Simulation summary

Calculations on Si substituting for Al at the Σ3 (112)[1-10] symmetric tilt grain boundary in L12 Al3Sc (GB solute coverage = 1.22 atoms nm⁻²) with r2SCAN yield a nearest-neighbor Si-Sc distance (shortest) of 2.68 angstrom, a nearest-neighbor Si-Al distance (shortest) of 2.70 angstrom, a Bader charge of the Si solute of -2.04 e and a change in grain boundary normal expansion with respect to the clean boundary of -0.03 angstrom.